Simulation summary

At the PET-OMAD-S (machine-learned potential) level, LiTaO3 (Cmcm) (remark: without LO-TO splitting) shows a maximum zone-center phonon frequency (no LO-TO splitting) of 883 cm-1.

At the B3LYP level, ordered AgBr₀.₅I₀.₅ (R3m) shows a calculated band gap of 2.5 eV.

At the PBE0 level, SnSiO4 (I41md) (+1% uniaxial strain along [001]) shows a calculated direct band gap of 4.561 eV.

According to DFT (PBE), Mg₃Au (P6₃/mmc) (-0.8% biaxial strain in the (0001) plane) has a lattice parameter along the a axis of 4.669 Å, a lattice constant c of 8.560 Å, a ρ_calc of 5.547 g cm⁻³, a mean NN distance of 2.747 Å, a min. Mg–1NN distance of 2.695 Å and a maximum first-shell bond length around magnesium of 3.075 Å. When unstrained Mg3Au (hP8, P63/mmc) is measured, a = 4.64 Å.

According to GW (G0W0 from PBE), beryllium fluoride (P6₂22) has a calculated band gap of 12.6 eV.

According to SevenNet-0 (machine-learned potential), cubic perovskite lithium barium fluoride has a heat of formation of -3.5 eV atom⁻¹.

According to DFT (PBE), cubic tin(II) telluride (at 1.5 GPa) has a calculated band gap of 0.0 eV. Experiment gives SnTe (Fm-3m) at ambient pressure a band gap of 0.18 eV.

At the DFT (PBEsol) level, AlGa₂N₃ (Cc) (-0.5% uniaxial strain along [100]) shows an average volume per atom of 11 Å³/atom.

According to PET-MAD-S 1.6+D3(BJ) (machine-learned potential), HfPtS₄ (P2/m) has an average volume per atom of 21 Å³/atom.

At the r²SCAN+rVV10 level, Sr2SbNbO6 (P4/mmm) shows a density of electronic states g(E) within roughly 0.2 eV on either side of the Fermi level of 0.156 states/eV per atom.

At the PET-MAD-S 1.6 (machine-learned potential) level, TiSi₄C₅ (I-4m2) shows an arithmetic mean of the Voigt and Reuss shear moduli of 121.8 GPa, a Hill-averaged Young's modulus of 304.0 GPa, a second-order elastic constant C11 of 435.5 GPa, a second-order elastic constant C12 of 26.24 GPa, a second-order elastic constant C13 of 136.1 GPa and a second-order elastic constant C33 of 341.4 GPa.

According to PBE0+D3(BJ)-ATM, Sc₅AlN₆ (C2/m) has a calculated band gap of 1.8 eV.

According to PBE0, ordered Cd₀.₅Zn₀.₅Te (R3m) has a calculated band gap of 2.4 eV.

According to DFT (PBEsol), ZrNb₂MoN₄ (P-3m1) (-1% biaxial strain in the (11-20) plane) (remark: doubtful: the k-mesh, or the interpolation on it, may be too coarse) has a density of electronic states g(E) within roughly 0.2 eV on either side of the Fermi level of 0.388 states/eV per atom.

At the DFT (PBEsol) level, hcp Ru (P63/mmc) (at 6 GPa) shows a density of electronic states g(E) within roughly 0.2 eV on either side of the Fermi level of 0.746 states/eV per atom and a Fermi-surface average of vF of 7.155 10⁵ m/s.

According to DFT-LDA, GeHfO₃ (Pm-3m) has a calculated band gap of 1.3 eV.